tetragonal potassium niobium oxide by r2SCAN0 -> calculated VBM–CBM gap 4.01 eV